methylated a-SiO$_{2}$ (SiOCH model) with 2.8 Si-CH$_{3}$ and 1.4 OH per nm², reaction O-H* + Ti(NMe2)4 → O-Ti(NMe2)3* + HNMe2 (Ti(NMe2)4 = tetrakis(dimethylamido)titanium), slab cell with a surface area of 1.45 nm²
functional: HSE06-D3(BJ)//r2SCAN+rVV10
remark: not checked against measurements; one patch of a glass that a learned potential made; the slab may have a lower form
reaction energy (from the separated reactants to the adsorbed products): -1.83 eV
reaction energy (from the separated reactants to the separated products): -1.56 eV
desorption energy of the gaseous product: 0.27 eV